Simulation summary

1. Y2Zn2TaN5 (space group No. 8): r2SCAN formation energy per atom -1.16 eV atom⁻¹
2. ScAs3S6 (space group P63): r²SCAN+rVV10 formation energy per atom -0.58 eV atom⁻¹